{"formula": "Ti-Sn compound Ti3Sn", "sg": "Pm-3m", "case": "(1 1 1) face, outermost layer Ti3Sn, subsurface Ti3Sn", "xc": "DFT-r2SCAN", "scalar surface stress ½ Tr f (positive if tensile) [N/m]": 2.3}
{"formula": "petedunnite (CaZnSi2O6)", "sg": "C2/c", "xc": "DFT-r2SCAN", "Si–O nearest-neighbor distance [Å]": 1.59, "Zn–O nearest-neighbor distance [Å]": 2.07, "Ca–O nearest-neighbor distance [Å]": 2.33}